Calculated properties

According to scalar-relativistic MP2, the C–Mg pair (neutral atoms, isolated) (lowest electronic state found, spin-unrestricted) (remark: unlike r2SCAN's) has a net number of unpaired spins (1.1 Å apart) of 0.00.